Calculated properties

When the nearest metal to an H on metal at interstitial H (charge -1) in underdense amorphous InGaZnO4 of density 5.53 g/cm³ is calculated with HSE06 on r²SCAN geometries (remark: such values missed their lab check; a learned potential made the glass; most sites include a lasting rearrangement of the glass; most sites probably have a lower form), the arithmetic mean of the unsigned ⁷¹Ga quadrupole couplings C_Q (eQV_zz/h) at 7 such gallium sites is 21.8 MHz, the minimum absolute ⁷¹Ga quadrupolar coupling constant C_Q among 7 sites where that atom is Ga is 7.9 MHz, the upper end of the range of unsigned ⁷¹Ga quadrupole couplings C_Q at 7 such gallium sites is 34.8 MHz, the standard deviation (1σ) of the magnitude of the ⁷¹Ga quadrupolar coupling constant C_Q over 7 sites where that atom is Ga is 9.5 MHz, the size of the quadrupole coupling C_Q of ⁷¹Ga (mean over the 3 sites where it's bonded to 3 O and 1 H) is 30.2 MHz and the size of the quadrupole coupling C_Q of ⁷¹Ga (mean over the 4 sites where it's bonded to 4 O and 1 H) is 15.5 MHz.